Simulation summary

Calculations on MgSSeTeZn<sub>2</sub> in P1, no. 1 with r2SCAN yield a mean electronic relative permittivity of 5.784 and a long-wavelength refractive index (mean over directions) of 2.405.

Calculations on BiCs<sub>2</sub>PSr<sub>2</sub> in P4mm, no. 99 (+1.5% isotropic strain within the (100) plane) with r2SCAN (remark: doubtful) yield a mean electronic relative permittivity of 5.706 and a long-wavelength refractive index (mean over directions) of 2.389.

Calculations on Ag<sub>2</sub>Cs<sub>2</sub>MgSe<sub>4</sub>Zn in C222, no. 21 with N12 yield a mean electronic relative permittivity of 5.030 and a long-wavelength refractive index (mean over directions) of 2.243.

With PBEsol, we obtain for Fr2AgAuS2 in C2/m a mean electronic relative permittivity of 4.559 and a long-wavelength refractive index (mean over directions) of 2.135.

Calculations on BaGaNbO5 in C2/c with PBEsol yield a mean electronic relative permittivity of 4.697 and a long-wavelength refractive index (mean over directions) of 2.167.

With PBEsol, we obtain for Pb<sub>3</sub>S<sub>4</sub>Sr in R-3m, no. 166 (ε_[1-100] = -0.5%, uniaxial) (remark: doubtful) a mean electronic relative permittivity of 10.87 and a long-wavelength refractive index (mean over directions) of 3.297.

Calculations on Ba<sub>2</sub>MgP<sub>2</sub> in Cmc2<sub>1</sub>, no. 36 with PBEsol (remark: doubtful) yield a mean electronic relative permittivity of 8.987, a mean lattice thermal conductivity at 300 K of 2.759 W/(m K), a mean lattice thermal conductivity at 300 K with a single isotope of each element of 2.784 W/(m K) and a long-wavelength refractive index (mean over directions) of 2.998.

With PBEsol, we obtain for KNaO in P4/nmm a mean electronic relative permittivity of 3.221, a long-wavelength refractive index (mean over directions) of 1.795 and a birefringence (extraordinary less ordinary index) of 0.033.

Calculations on Ru<sub>3</sub>Sb<sub>2</sub>Ti<sub>2</sub> in R3m, no. 160 with PBEsol (remark: doubtful) yield a mean electronic relative permittivity of 26.95 and a long-wavelength refractive index (mean over directions) of 5.192.

Calculations on AgH<sub>6</sub>K<sub>2</sub>Rh in P-3m1, no. 164 with PBEsol yield a mean electronic relative permittivity of 3.789 and a long-wavelength refractive index (mean over directions) of 1.946.

With PBEsol, we obtain for Hf<sub>3</sub>N<sub>4</sub> in C2/m, no. 12 (-2.25% isotropic strain within the (001) plane) (remark: doubtful) a mean electronic relative permittivity of 10.50 and a long-wavelength refractive index (mean over directions) of 3.240.

Calculations on CsLiTeBr4Cl2 in C2 with r2SCAN yield a mean electronic relative permittivity of 3.201 and a long-wavelength refractive index (mean over directions) of 1.789.

With PBEsol, we obtain for Al3GaC2O2 in Fmm2 (+0.8% uniaxial strain along [010]) (remark: doubtful) a mean electronic relative permittivity of 5.867 and a long-wavelength refractive index (mean over directions) of 2.422.

Calculations on CuMgNaSe<sub>2</sub> in P2/c, no. 13 with r2SCAN yield a mean electronic relative permittivity of 4.834 and a long-wavelength refractive index (mean over directions) of 2.199.

Calculations on RbKSr₂Sb₂ in P4mm with r2SCAN yield a mean electronic relative permittivity of 5.403 and a long-wavelength refractive index (mean over directions) of 2.324.

With PBEsol, we obtain for Mg<sub>2</sub>O<sub>4</sub>Zr in Pbam, no. 55 a mean electronic relative permittivity of 3.863 and a long-wavelength refractive index (mean over directions) of 1.966.